{"formula": "NaLaZr2O6", "sg": "Imm2", "xc": "DFT-r2SCAN", "m_e* along a [m0]": 0.64, "c-axis electron effective mass [m0]": 0.84, "effective electron mass in the b direction [m0]": 10}